First-principles data

Cu3Ni (Pm-3m)
functional: MACE-MPA-0 (machine-learned potential)
G_H: 54.20 GPa
Hill Young's modulus E_H: 143.9 GPa
mixing energy relative to Cu and Ni in the Fm3̄m structure: 13.12 meV/atom
isotropic Poisson ratio (VRH): 0.328
aggregate compressional wave velocity V_P: 4.891 km/s
polycrystalline transverse sound velocity: 2.477 km/s

iron, (001)-oriented film, ca. 14 Å thick
functional: DFT (r2SCAN)
D(E) averaged from about 0.2 eV below to about 0.2 eV above E_F: 0.781 states/eV per atom
spin polarization near the Fermi level: -67.31 %
maximum local spin moment: 2.947 μ_B

zirconium nickel telluride (Zr₆NiTe₂) (P6̄2m), Hf substituting for Zr (14-fold site), 5.56% Hf substitution
functional: DFT (LDA)
D(E) averaged from about 0.4 eV below to about 0.4 eV above E_F: 0.725 states/eV per atom

CrSBr (Pmmn), sheet, 2 layers
functional: rev-vdW-DF2
maximum local spin moment: 2.888 μ_B

epsilon-Cu3Sn (Pmmn), (100) surface, 4.3 Å film
functional: DFT (PBEsol)
WF: 4.67 eV

K₃AuSi₃Ge (Pmn2₁)
functional: PET-MAD-S 1.6 (machine-learned potential)
E_form: -0.21 eV per atom

ordered Cd₀.₅Hg₀.₅S₀.₅Se₀.₅ (R3m), neutral S vacancy defect, (0001) biaxial strain ε = -3% (indexed on the ordered crystal's axes), 28 atoms per cell, elemental reference states
functional: DFT (LDA)
remark: doubtful: it includes the strain energy of another functional's geometry
formation enthalpy: 2.03 eV

barium copper arsenide (BaCu₂As₂), (101)-oriented film, approximately 8 Å thick, indexed in the ordered unit cell, with P on the outermost As sites
functional: optB88-vdW
WF: 4.50 eV

YCo2B2 (I4/mmm), (101) surface, 13.3 Å film
functional: PET-OMat-S (machine-learned potential)
surface energy: 2.39 J/m2

GeSi₅ (P2/m), Al substituting for Ge, sublattice concentration 1/4
functional: optB86b-vdW
remark: doubtful
total spin moment per cell: 0.147 μ_B
maximum local spin moment: 0.011 μ_B

lanthanum silicide (La₃Si₂) (P4/mbm), In substituting for Si, sublattice concentration 1/12
functional: PET-OMAD-S (machine-learned potential)
energy of substitution: 0.62 eV

nickel diantimonide (010) surface (Pnnm), 12.6 Å thick film
functional: DFT (PBEsol)
calculated band gap: 0.00 eV